{"compound": "rock salt-structured LiF(001)–Cr(110) interface", "method": "r2SCAN+rVV10", "spacing [Å]": 2.49}